Compound  Symmetry  Theory  Magnetic moment per atom [μB per atom]
orthorhombic CsKSe  Pnma, orthorhombic  r2SCAN+rVV10  0.0
Ra2AcSbO6  R3  r2SCANh  0.0
HfOsGe  P-62m  r²SCAN  0.0
orthorhombic La3Pd4Ga7  Immm, orthorhombic  r²SCAN  0.0
tetragonal Sc2Hf2Os2Cu  I4mm, tetragonal  r²SCAN  0.0
tetragonal Ba2FeP2F  P-4m2, tetragonal  r²SCAN  0.0
monoclinic PtSeI  P2/m, monoclinic  r2SCAN+D4  0.0
orthorhombic AgScSe2  Pccn, orthorhombic  r2SCAN+rVV10  0.0
triclinic HfNiH  P-1, triclinic  r²SCAN  0.0
tetragonal Mn3AsN  P-4m2, tetragonal  r²SCAN  0.0
VWOs  P-3m1  r²SCAN  0.2
cubic Li2MgSi  F-43m, cubic  GGA-PBE  0.0
orthorhombic RbGd2Cl7  Cmmm, orthorhombic  r²SCAN  0.0
cubic CsTlSe  F-43m, cubic  HSE  0.0
orthorhombic YAsSe  Pnma, orthorhombic  GGA-PBE  0.0
orthorhombic BaCaAg  Pnma, orthorhombic  r²SCAN  0.0
monoclinic BBi3N  P2, monoclinic  r²SCAN  0.0
orthorhombic K3Cu8S8  Imm2, orthorhombic  r²SCAN  0.0
tetragonal Nb2IrB2  P4/mnc, tetragonal  GGA-PBE  0.0
cubic CsRb2Bi  Fm-3m, cubic  HSE  0.0
Sr3LaP3  C2  r²SCAN  0.0
tetragonal ThSnI  P4/nmm, tetragonal  r²SCAN  0.0
Ti2I3Cl3  P-62m  r2SCAN+U  0.0
orthorhombic Mg4CdZnN4  Cmmm, orthorhombic  r²SCAN  0.0